{"compound": "α-cristobalite SiO2(101) with 4.9 single silanols per nm²", "system": "band of the O-H stretch of hydrogen-bonded OH bonded to Hf and Si (one mode per cell) at the reacting site before the step O-HfCl3* + MeNH2 → O-HfCl2(NHMe)* + HCl (earlier: HfCl4 binds at O-H and loses Cl as HCl), 1.6 nm² cell", "method": "r²SCAN+rVV10", "remark": "not checked against measurements", "integrated IR absorption intensity per cell, polarised along the surface normal [km/mol]": 0.1}